Simulation summary

[DD-r2SCAN] 4H-SiC (No. 186), C-site P (PC), ground-state configuration in each charge state (remark: not checked against measurements): relaxation volume (charge +1, Fermi level at the valence band top) = 11.6 Å³, relaxation volume (charge +1, Fermi level at the conduction band bottom) = 12.1 Å³, slope of the formation energy with tensile biaxial strain in the (001) plane (charge +1, Fermi level at the valence band top) = -343 meV/%, slope of the formation energy with tensile strain under uniaxial stress along [100] (charge +1, Fermi level at the valence band top) = -137 meV/%
[r2SCAN meta-GGA] NiSi₂ (No. 225), W interstitial (Wᵢ) (remark: the real crystal may never be dilute in its defects): relaxation volume (192-site supercell) = 15.1 Å³, distance from the defect atom to the nearest Si atom = 2.49 Å, Bader charge of the W defect atom = 0.13 e